DFT results

gaseous LaCl2(NCO), name: dichloro(isocyanato)lanthanum by ωB97M-V//ωB97X-D3(BJ) → La 5d share of the extra electron's orbital in the relaxed anion 46 %, La 6s share of the extra electron's orbital in the relaxed anion 43 %, share of the extra electron's orbital in the relaxed anion that lies outside the free atoms' occupied shells 11 %, root-mean-square radius of the extra electron's orbital in the relaxed anion 2.3 Å